DFT results

compound  space group  case  functional  remark  result
tetragonal Li2CN2 (lithium cyanamide)  I4/mmm, tetragonal  -  AM05  -  theoretical minimum direct band gap 3.849 eV
tetragonal Al4NiRhRu2  P4mm, tetragonal  -  PET-OMat-S (machine-learned potential)  without LO-TO splitting  highest optical phonon frequency at Γ 374 cm^-1
orthorhombic SnClF3  Cmcm, orthorhombic  at 4 GPa  HSE06+D3  -  mass per unit volume 4.276 g cm⁻³; mean nearest-neighbour (NN) spacing 1.997 angstrom; mean distance d_avg of the 3 nearest atoms from the Sn site 1.961 angstrom
cubic CoHfLiGe  F-43m, cubic  -  r²SCAN  -  lowest Γ-point phonon frequency excluding acoustic modes (imaginary reported as negative) 186.9 cm^-1
rhombohedral WCoY2O6  R-3, rhombohedral  on the lattice of Y2CoCrO6  HSEsol  -  largest on-site spin moment 1.969 μB
MnFe2Al4  R-3m  -  HSE06  doubtful: it includes the strain energy of another functional's geometry  heat of formation -0.10 eV/atom
orthorhombic Mo2TiWTe8  Imm2, orthorhombic  -1.2% uniaxial strain along [010]  rev-vdW-DF2  -  density of electronic states g(E) within roughly 0.4 eV on either side of the Fermi level 0.436 states/eV per atom; energy relative to the unstrained structure 0.449 meV/atom; axial stress under uniaxial loading (tensile positive) -0.490 GPa
tetragonal ZnFe6Ge  P4/mmm, tetragonal  -  PBEsol  -  heat of formation -0.07 eV/atom
monoclinic ordered In0.8Ga0.2Sb0.4As0.6  Cm, monoclinic  -  GAM  -  heat of formation -0.11 eV/atom
tetragonal Ir4Fe3Si  I4/mmm, tetragonal  -  PET-OMat-S (machine-learned potential)  not the ground state  bulk modulus B 156 GPa
monoclinic C6H18Cl2N2Pd  C2/m, monoclinic  -  HSE12s  -  theoretical minimum direct band gap 4.374 eV
InAl3P4  Amm2  -  evGW@r2SCAN  -  theoretical minimum direct band gap 2.411 eV